DFT results

We ran GGA-PBEsol on a film with its surfaces parallel to the (10-10) planes of LiTl2TiCl6 (≈12-Å-thick layer with the outermost Cl substituted by I, indices in the ordered crystal's lattice basis) and found that its work function is 4.20 eV.
When Mn3V2PtC2 in Cm is calculated with GGA-PBEsol, the formation energy is -0.33 eV/atom.
When the (11-20) face of CrAlF6 in R-3 (slab thickness = 9.9 Å) is calculated with LDA (remark: doubtful: it includes the strain energy of another functional's geometry), the surface energy is 1.14 J/m2.
When TaCr2 in Fd-3m is calculated with HSE, the density of states within about 0.4 eV of the Fermi level is 0.643 states/eV per atom.
We ran r²SCAN on a neutral phosphorus antisite on the gallium site (P(Ga)) in GaAl3PAs3 in P3m1 (32-atom simulation cell) and found that its mean outward shift of the defect site's first shell of neighbours is 0.058 Å and its largest shift of a host atom is 0.068 Å.
We ran rVV10 on a 2D sheet of Nb3Se2 in I4/mmm (3-layer slab) (remark: doubtful) and found that its cleavage energy is 0.48 J/m2.
When the (11-20) face of Ru2CoAg in P3m1 (slab thickness = 4.0 Å) is calculated with r²SCAN, the density of states within about 0.2 eV of the Fermi level is 0.757 states/eV per atom, the spin polarisation near the Fermi level is -5.09 % and the largest spin moment on one atom is 2.110 μB.
When an oxygen substitutional on sulfur (O(S)) (site 4 of 5) in Mo2Re2S5Te3 in Pm (1 out of 10) is calculated with r2SCAN+rVV10, the density of states within about 0.4 eV of the Fermi level is 0.418 states/eV per atom.
We ran MACE-MPA-0 (machine-learned potential) on Ba3Pt7Ga2 in C2/m and found that its formation energy is -0.78 eV/atom.
We ran mBJ on Li5AgO4 in C2/m and found that its onset of strong absorption (10 per μm) is 2.968 eV, its reflectance at 589 nm is 13.39 %, its refractive index at 589 nm is 2.154, its extinction coefficient at 589 nm is 0.000, its refractive index at 193 nm is 1.438 and its extinction coefficient at 193 nm is 0.055.
When a copper substitutional on magnesium (Cu(Mg)) in Mg2Sc3Hf in P4/mmm (1 out of 8) is calculated with M11-L, the density of states within about 0.4 eV of the Fermi level is 0.793 states/eV per atom.
When a copper substitutional on platinum (Cu(Pt)) in BaPt2 in Fd-3m (1 out of 16) is calculated with r²SCAN, the lattice constant a is 7.982 Å, the mean distance from the doped site to its 6 nearest neighbours is 2.760 Å and the change in volume per atom is -0.286 %.
When the (001) face of Ti3Nb2 in I4/mmm (slab thickness = 14.5 Å) is calculated with GGA-PBEsol, the density of states within about 0.2 eV of the Fermi level is 1.677 states/eV per atom.
We ran r²SCAN on a (110) film of Ba2Pt3 (about 7 Å thick, with Pd for the outermost Pt) and found that its calculated band gap is 0.00 eV.
When MnSn2O2Cl2 in C2/m is calculated with rVV10 (remark: not the ground state), the formation energy is -1.41 eV/atom.
When the neutral carbon interstitial (C(i)) in Pt2Ag3 in P2/m (40-atom simulation cell) is calculated with HISS, the density of states within about 0.4 eV of the Fermi level is 0.276 states/eV per atom.
When Ru4Co4Au in I4/mmm is calculated with GGA-PBEsol, the density is 12.51 g/cm³, the mean distance to the nearest neighbour is 2.502 Å, the lattice constant a is 7.839 Å, the lattice constant c is 3.616 Å, the mean distance from Au to its 12 nearest neighbours is 2.657 Å and the mean distance from Co to its 12 nearest neighbours is 2.601 Å.
We ran HSE on YScMn2CSi2 in Cm (remark: doubtful: it includes the strain energy of another functional's geometry) and found that its formation energy is -0.34 eV/atom.
We ran r²SCAN on a neutral strontium monovacancy (V(Sr)) in SrLa2P in Cm (36-site supercell, all Δμ = 0 relative to the elemental phases) and found that its formation energy is 1.07 eV.
When a 2D sheet of HfVS2Se2 is calculated with GGA-PBEsol, the density of states within about 0.4 eV of the Fermi level is 0.500 states/eV per atom, the spin polarisation near the Fermi level is 62.26 % and the largest spin moment on one atom is 1.027 μB.
We ran GGA-PBEsol on TiWRu3CoNi2 in P-4m2 and found that its volume is 12.6 Å³/atom.
When the (100) face of ScRuPtSn in I-4m2 (slab thickness = 8.6 Å) is calculated with HSE, the density of states within about 0.2 eV of the Fermi level is 0.318 states/eV per atom.
We ran HSE on an indium substitutional on magnesium (In(Mg)) in MgFePd6 in P4/mmm (1 out of 4) and found that its density of states within about 0.4 eV of the Fermi level is 0.468 states/eV per atom, its spin polarisation near the Fermi level is -37.36 %, its net spin moment of the cell is 19.61 μB and its largest spin moment on one atom is 3.834 μB.
We ran HSE on a neutral silver antisite on the tellurium site (Ag(Te)) (next to 4 Ni) in AgNi5Te8 in I-4m2 (28-site supercell, all Δμ = 0 relative to the elemental phases) (remark: doubtful: it includes the strain energy of another functional's geometry) and found that its formation energy is 1.12 eV.
When ZrTa2SiC4 in P3m1 is calculated with r2SCAN-L, the density of states within about 0.2 eV of the Fermi level is 0.589 states/eV per atom.
When Ni substituting for Ir in Y2IrRh in Fm-3m (1 in 8) is calculated with r²SCAN, the lattice constant a is 6.827 Å, the mean distance from the doped site to its 8 nearest neighbours is 2.955 Å and the change in volume per atom is -0.166 %.
When MgCdZn4O6 in Pm is calculated with HISS, the calculated widest gap near the Fermi level is 3.129 eV and the calculated gap between filled and empty levels is 3.129 eV.
We ran r2SCAN+rVV10 on a mercury substitutional on indium (Hg(In)) in BaInCrF6 in P3m1 (1 out of 6) and found that its largest spin moment on one atom is 2.538 μB.
When a neutral Se vacancy (site 4 of 6) in CdHg2Zn3Se6 in Pmm2 (24-atom cell) is calculated with HSE, the calculated widest gap near the Fermi level is 1.306 eV and the calculated gap between filled and empty levels is 1.306 eV.
When the (001) face of BiTeS in C2/m (slab thickness = 22.5 Å) is calculated with HSE, the ionization potential is 4.79 eV.
When a neutral Si vacancy (next to 3 Ge, 4 Mo, 2 Si and 1 V) in VMo3Ge5Si3 in Pm (24-atom cell) is calculated with r²SCAN, the density of states within about 0.4 eV of the Fermi level is 0.434 states/eV per atom.
When C15 TiCo2 in Fd-3m is calculated with TPSS, the density of states within about 0.4 eV of the Fermi level is 1.398 states/eV per atom.